Simulation summary

| Compound | Space group | Case | Functional | Remark | Result |
|---|---|---|---|---|---|
| amorphous Al2O3 between TiN(001) electrodes with 5.2 more O per nm² | - | O atom (bonded to 1 Ti at 1.85 Å and 2 Al at 1.98 to 2.00 Å; bonded to the added Ti; 3.9 Å into the amorphous Al2O3 from the electrode's outer plane) at Ti on Al's site (2.2 Å into the amorphous Al2O3 from the electrode's outer plane) in a stack | r²SCAN ΔSCF | atoms' shifts narrowly missed their lab check; one small model of the interface; the stack has a lower, rebuilt form; the oxide's binding energies are probably too high | Fermi-level-referenced O 1s binding energy (calibrated with one measured line) 530.24 eV |
| SiO2/4H-SiC stack with (0001) and (000-1) interfaces | - | O atom (bonded to 3 Si at 1.82 to 1.90 Å; 2.6 Å from the defect's centre; 0.4 Å into the 4H-SiC from the interface at the C face (000-1) of 4H-SiC) at a Si vacancy (charge +2; 1.4 Å into the 4H-SiC from the interface at the C face (000-1) of 4H-SiC) in a stack | r²SCAN ΔSCF on HSE06 geometries | atoms' shifts narrowly missed their lab check; one small model of the interface; atoms move off their sites | defect-induced shift in the O 1s binding energy of the same atom 2.39 eV |
| (0001) face of bare ruthenium | - | ordered monolayer of the phosphonic acid C18H39O3P (R-PO(OH)2 → RPO3H* + ½ H2, R = octadecyl), 3.97 molecules/nm², 1 per cell | rev-vdW-DF2 | this kind of calculation missed its lab check; such changes were mostly too negative | work function change upon coating -2.56 eV |
| wurtzite GaN | P63mc, hexagonal | As_N–F_N, charge +1, spin 1/2, about C1 symmetry, nucleus: N with 4 Ga at 1.92 to 1.96 Å, 3.37 Å from the atom with the most spin, mean of 2 alike | DD-PBE0 on HSE06 geometries | this charge is never the stable one | isotropic ¹⁴N hfcc 19.3 MHz; ¹⁴N anisotropic hyperfine constant b (A∥ = a + 2b) 3.07 MHz; local spin population from Voronoi analysis 0.065 electrons |
| Mg_2 on single-layer MoSe2 | - | lowest-lying isomer found, unreacted with the support | rev-vdW-DF2 | the same calculation in r2SCAN+rVV10 missed its lab check; a cluster changed between flat and heaped in this method | per-atom dissociation energy of the supported cluster into isolated adatoms 0.13 eV; E_(N−1) + E_1 − E_N (adsorbed clusters and isolated adatom) 0.26 eV; ΔE per atom relative to bulk metal 0.89 eV; binding energy per atom relative to free atoms (positive = bound) 0.49 eV |
| cubic Y2O3 | Ia-3, cubic | Zr_Y–O_i, charge -1, C1 symmetry, local vibrational mode: the 2nd highest of 3 | r2SCAN | its lab check passed, but had no case like this; may lie within the host's longitudinal optical band | harmonic wavenumber shift Δν on substituting ¹⁸O for ¹⁶O at the defect's oxygen site -4.2 cm^-1; change in harmonic vibrational wavenumber when one ¹⁶O located 2.50 Å from the defect's oxygen is replaced by ¹⁸O -4.3 cm^-1 |
| P42/nmc tetragonal ZrO2, Nd on 6.25% of cation sites, compensating O vacancies on 1.56% of O sites | - | +2% biaxial strain relative to the polar phase's (111) plane, lowest-energy orientation for this phase, one Zr30Nd2O63 SQS cell | LDA | the same calculation in r2SCAN+rVV10 missed its lab check; the tetragonal cell is distorted, and is tetragonal only on average; linear only in small fields | ε_r^S (static, mean) 39.5; static relative permittivity perpendicular to the film plane, strain held fixed, 4-fold axis inclined about 55° to the normal 29.5; ε_min^S (static, smallest principal value) 21.8; intermediate principal value of the clamped static dielectric tensor 37.3; largest principal static relative permittivity ε^S 59.5 |
| Sr-substituted polar orthorhombic Hf0.5Zr0.5O2 with Sr on 3.12% of cation sites and 1.56% of the O sites vacant to compensate it | - | +2% biaxial strain relative to the polar phase's (111) plane, lowest-energy orientation for this phase, one Zr16Hf15SrO63 SQS cell | r²SCAN+rVV10 | - | effective coordination number of O 3.3; average bond distance of O to its bonded neighbors 2.146 Å |